We ran r2SCAN on Ba2Pt4InGe3 (barium platinum indium germanide) (P-4m2) and found that its states at the Fermi level is 0.58 per eV per atom.

We ran r2SCAN on the Pd-Pt-Au compound PdPt3Au (C2/m) and found that its states at Fermi level with spin-orbit coupling is 1.04 per eV per atom.

When the Ho-Au compound HoAu2 (I4/mmm) is calculated with r2SCAN, the absorption of a small sphere in water (400 to 700 nm) is 18 μm²/μm³ and the absorption of a small sphere in water (700 to 1350 nm) is 6.6 μm²/μm³.

We ran r2SCAN+rVV10 on Ba6InI5 (barium indium iodide) (C2/m) and found that its resistivity times mean free path along worst axis is 45.1 ×10⁻¹⁶ Ω m².